GGA-PBEsol run on Cu₃S₂Te₂V in Cmm2, No. 35 finished: electron band mass = 1.29 m₀